Calculated properties

r2SCAN+rVV10 gives the band of the antisymmetric deformation of CH3 bonded to N (12 modes per cell) at the reacting site after the step Al-O-H* + Hf(NMe2)4 → Al-O-Hf(NMe2)3* + HNMe2 (earlier: AlMe3 monomer binds at O-H and loses Me as CH4, then H2O replaces the grafted group's Me with OH, releasing CH4 (twice)) on hydroxylated α-cristobalite SiO2(101) (single silanols, 4.9 OH/nm²) (1.6 nm² per periodic cell) (remark: such values missed their lab check in r2SCAN+rVV10; the product may have lower forms) a harmonic band position averaged over modes with intensities as weights of 1476 cm⁻¹ and a harmonic freq. (deuterated, H → D) of 1061 cm⁻¹. rev-vdW-DF2 gives the band of the scissor of NH2 bonded to Si (2 modes per cell) at the reacting site after the step N-H* + RuCp2 → N-Ru(C5H5)* + CpH on β-Si3N4(0001) covered with NH2 (6.0 nm⁻²) and NH (6.0 nm⁻²) (1.5 nm² per periodic cell) (remark: such values missed their lab check in r2SCAN+rVV10; the product may have lower forms) a harmonic band position averaged over modes with intensities as weights of 1453 cm⁻¹.